When a surface Hf atom (bonded to 6 O, and to Cl of the adsorbate; 3.2 Å below the adsorbate-free surface's top heavy atom) beside intact adsorbed TiCl4 on non-crystalline HfO2 carrying 6.7 OH per nm² of surface (θ = 0.84 nm⁻²) is calculated with r2SCAN ΔSCF on r2SCAN+rVV10 geometries (remark: its lab check passed, but had no case like this; one small patch, and a learned potential made the glass; a bond of the surface opens; less sure for a transition metal in a compound), the ΔEB(Hf 4f7/2) relative to the substrate line is 0.75 eV, the initial-state component of the Hf 4f7/2 binding energy shift with respect to the substrate line is 0.71 eV and the Hf 4f7/2 final-state shift vs. the substrate line is 0.04 eV.